First-principles data

With optB88-vdW//rev-vdW-DF2, we obtain for the reaction Ni(tmeda)Cl2* + SiH3* → Ni(tmeda)Cl* + SiH3Cl* on Ni-terminated δ-Ni2Si(100) (axes b < a < c) (tmeda: tetramethylethylenediamine) (remark: the same calculation in rev-vdW-DF2 missed its lab check) an activation barrier from the separately adsorbed reactants of 1.19 eV. Calculations on the Mo(C2H5)Cl3 + H → MoCl3 + C2H6 reaction with all species adsorbed on Mo(110) with RPBE//rev-vdW-DF2 (remark: a bond is so stretched that an adsorbate may be little more than its pieces; further bonds break past the saddle) yield an activation barrier from the separately adsorbed reactants of 0.98 eV. Calculations on the reaction Ru(Me-amd)2(CO)2* + H* → Ru(Me-amd)(CO)2* + HMe-amd* on Ru(0001) precovered with 10.1 H per nm² (1.59 nm² cell, HMe-amd: N,N'-dimethylacetamidine, Me-amd: N,N'-dimethylacetamidinate) with optB88-vdW//rev-vdW-DF2 (remark: the same calculation in rev-vdW-DF2 missed its lab check on clean surfaces' barriers; the search may have missed a lower arrangement of the layer; the barrier may be too low, as DFT didn't follow the whole path; DFT didn't follow the whole path) yield an activation barrier from the separately adsorbed reactants of 0.83 eV. With rev-vdW-DF2, we obtain for the reaction hfac* + HI* → Hhfac* + I* on Rh(111) (Hhfac: hexafluoroacetylacetone (enol), hfac: hexafluoroacetylacetonate) (remark: this method missed its lab check; a lower minimum lies just before the saddle; the top lies below the separated reactants or products) an activation barrier from the separately adsorbed reactants of -0.13 eV.